Simulation summary

Within RPBE ΔSCF on r2SCAN+rVV10 geometries, a surface Mo atom (bonded to 10 Mo, and to F of the adsorbate; level with the adsorbate-free surface's top heavy atom; one of 4 alike) beside intact adsorbed MoF6 on uncovered (110) face of molybdenum (adsorbed at a surface density of 0.89 × 10¹⁴ per cm²) (remark: its lab check passed, but had no case like this; at best metastable, as a reacted form is lower) is found to have a core-level Mo 3d5/2 binding energy (from the Fermi level, calibrated to one measured line) of 227.79 eV and a core-level Mo 3d5/2 binding-energy shift (relative to the substrate's own line) of -0.10 eV.